First-principles data

r2SCAN+rVV10 run on Rb2NpPuS4 (P2/m) finished: electron effective mass along the b axis = 3.4 m0, electron effective mass at 6° from the a axis = 21 m0
r2SCAN+rVV10 run on CaGe2Br6 (C2/m, #12) finished: electron effective mass along the b axis = 0.27 m0, conduction-band effective mass at 5° from [101] = 0.78 m0, conduction-band effective mass at 19° from [10−1] = 2.2 m0
r2SCAN+U run on K2NaUBr6 (P21/c, #14) finished: electron effective mass along a direction 12° from the reciprocal axis c* = 45 m0
r2SCAN+U+rVV10 run on KMnCl4 (C2/c) finished: effective electron mass at 14° to the a* axis = 3.9 m0, effective mass of electrons at an angle of 14° to the crystallographic c axis = 20 m0